Computed values

Calculations on monoclinic GeSiB5 (space group C2) with r2SCAN yield a net magnetic moment μ of 0.0 μB per atom.
Calculations on Ac3Au3As4 (space group I-43d) with r2SCAN yield a net magnetic moment μ of 0.0 μB per atom.
With r2SCAN, we obtain for CaAs2O6 (space group P63/mcm) a net magnetic moment μ of 0.0 μB per atom.
With r2SCAN, we obtain for tetragonal TiNi4H (space group P4/m) a net magnetic moment μ of 0.0 μB per atom.
With r2SCAN, we obtain for triclinic VW6O12 (space group P1) a net magnetic moment μ of 0.0 μB per atom.
Calculations on Heusler Pd2HfAl with r2SCAN yield a net magnetic moment μ of 0.0 μB per atom.
Calculations on monoclinic Cu2Ga4Te7 (space group C2) with HSE06 yield a net magnetic moment μ of 0.0 μB per atom.
With r2SCAN, we obtain for C15 TaV2 a net magnetic moment μ of 0.0 μB per atom.
Calculations on orthorhombic Rh5Ge3 (space group Pbam) with r2SCAN yield a net magnetic moment μ of 0.0 μB per atom.
With r2SCAN, we obtain for Lu3O4F (space group C2/m) a net magnetic moment μ of 0.0 μB per atom.
With HSEsol, we obtain for rhombohedral InAsTe2 (space group R-3m) a net magnetic moment μ of 0.0 μB per atom.
Calculations on ScIrTe (space group F-43m) with r2SCAN yield a net magnetic moment μ of 0.0 μB per atom.
Calculations on orthorhombic LaDyTi2O5S2 (space group Cmmm) with r2SCAN (remark: 4f moments left out) yield a net magnetic moment μ of 0.0 μB per atom.
With r²SCAN+U, we obtain for Li3MoO4 (space group Pc) a net magnetic moment μ of 0.1 μB per atom.
With r2SCAN, we obtain for orthorhombic Na2In2Bi2Sb5As (space group Pmn21) a net magnetic moment μ of 0.0 μB per atom.
With r2SCAN, we obtain for cubic lithium chloride (LiCl) (space group F-43m) a net magnetic moment μ of 0.0 μB per atom.
With r2SCAN, we obtain for LiNi3O4 (space group Pm-3m) a net magnetic moment μ of 0.0 μB per atom.
With r²SCAN+D4, we obtain for triclinic Bi2As2O5S (space group P-1) a net magnetic moment μ of 0.0 μB per atom.
With r²SCAN+rVV10, we obtain for monoclinic SiTeS (space group P21/c) a net magnetic moment μ of 0.0 μB per atom.
With r2SCAN, we obtain for FeB4 (space group P42/nmc) a net magnetic moment μ of 0.0 μB per atom.
With HSE06, we obtain for trigonal MgBeMn2Ga3AlMo3O16 (space group P3m1) a net magnetic moment μ of 0.0 μB per atom.
With r2SCAN, we obtain for cubic ScOs2Ga (space group Fm-3m) a net magnetic moment μ of 0.0 μB per atom.
With r2SCAN, we obtain for cubic TiNb3 (space group Fm-3m) a net magnetic moment μ of 0.3 μB per atom.
Calculations on rhombohedral Ti2Mo2C3 (space group R-3m) with r2SCAN yield a net magnetic moment μ of 0.0 μB per atom.
Calculations on Mg2Ti3O8 (space group P1) with PBE0 yield a net magnetic moment μ of 0.0 μB per atom.
Calculations on Co2NiGe6 (space group P-3m1) with r2SCAN yield a net magnetic moment μ of 0.0 μB per atom.
With r2SCAN, we obtain for hexagonal lanthanum phosphide (LaP) (space group P63/mmc) a net magnetic moment μ of 0.0 μB per atom.
Calculations on Te9S (space group P3121) with r2SCAN yield a net magnetic moment μ of 0.0 μB per atom.
With r2SCAN, we obtain for tetragonal Zr5Te4 (space group I4/m) a net magnetic moment μ of 0.0 μB per atom.
With r2SCAN, we obtain for tetragonal Cu2MgTiS4 (space group I-4) a net magnetic moment μ of 0.0 μB per atom.
Calculations on rhombohedral Pr2Zn4AsSe3S2 (space group R3m) with PBEsol (remark: 4f moments left out) yield a net magnetic moment μ of 0.0 μB per atom.
Calculations on LiAgS (space group R-3m) with r²SCAN+D4 yield a net magnetic moment μ of 0.0 μB per atom.